Calculated properties

When antimony on the silicon site (SbSi) in Ca3Co4Si4 in No. 121 (site fraction 1/12) is calculated with HISS, the average DOS within approximately ±0.4 eV of the Fermi level is 0.378 states/eV per atom.
We ran r2SCAN+D3(BJ) on Cu2InSn in Pmmn and found that its E_f is 0.01 eV/atom.
When zirconium on the indium site (ZrIn) in La2ScInO6 in No. 14 (site fraction 1/4) is calculated with DFT-PBEsol, the ΔE_sub is -3.38 eV.
When the (110) surface of Ba2CaRuO6 in Fm-3m (8.8 Å film) is calculated with DFT (r2SCAN) (remark: not the ground state), the theoretical band gap is 0.00 eV.
When a neutral copper vacancy defect (VCu) in Au6Cu2Ga in No. 12 (36-atom cell, chemical potentials of the pure elements) is calculated with PET-MAD-S 1.6 (machine-learned potential), the energy of formation is 0.25 eV.
When silicon on the antimony site (SiSb) (site 5 of 6) in ordered In0.5Ga0.5Sb in No. 6 (site fraction 1/12) is calculated with DFT (LDA) (remark: doubtful: it includes the strain energy of another functional's geometry), the ΔE_sub is 0.77 eV.
When a two-dimensional crystal of V2S in No. 129 (thickness 1 layer) is calculated with DFT (r2SCAN), the average DOS within approximately ±0.2 eV of the Fermi level is 0.780 states/eV per atom.
When stannite CFTS is calculated with DFT-PBEsol (remark: not the ground state), the magnetization M is 0.47 μB per atom.